Computed values

intermetallic KIn2 [#74] by PET-OMAD-S (machine-learned potential) (remark: without LO-TO splitting) -> highest zone-center phonon frequency 133 cm⁻¹
K2CaCdSb2 [P-4m2], -1.2% uniaxial strain along [100] by PET-MAD-S 1.6 (machine-learned potential) (remark: without LO-TO splitting) -> highest zone-center phonon frequency 208 cm⁻¹